trigonal Te [P3121], neutral Te vacancy, 27-atom cell, from the pure elements
functional: PBE+D4
remark: doubtful: it includes the strain energy of another functional's geometry
E_form: 1.5 eV
experiment: Te (P3121): vacancy formation energy 0.8 eV (single crystal, approximate, from quenched-in acceptor concentration attributed to vacancies, quenching)

AgLi₂Cl₃ [Immm], neutral Ag interstitial (Agᵢ), 30-atom cell, from the pure elements
functional: PBEsol
E_form: 3.1 eV

FeB-type TiSi [Pnma], neutral interstitial H (Hᵢ), 32-atom cell, Si-rich
functional: PET-MAD-S 1.6 (machine-learned potential)
E_form: 0.3 eV

ZnMg₅O₆ [Cm], neutral O-site vacancy (VO) (site 5 of 6), 36-atom cell, from the pure elements
functional: PBEsol
E_form: 5.8 eV